First-principles data

Compound, Symmetry, Case, Theory, C_Q(⁶⁷Zn) [MHz], Voronoi atomic spin population ρ [electrons]
wurtzite ZnO, P63mc, "Ag on Zn's site next to N on O's site, charge +2, spin 1, about Cs symmetry, nucleus: Zn with 3 O at 1.91 to 1.93 Å and 1 N at 2.05 Å, 2.05 Å from the atom with the most spin", r2SCAN on HSE06 geometries, 35.1, 0.049